Calculated properties

Compound	Space group	Theory	Bulk modulus [GPa]
MgMn6Ga6	P6/mmm, #191	MACE-MPA-0 (machine-learned potential)	80